Simulation summary

Task: estimate the HSE06 result for Mo<sub>10</sub>PbRe<sub>2</sub>S<sub>10</sub>Se<sub>6</sub>Th (P-1).
Answer: calculated smallest direct gap 1.62 eV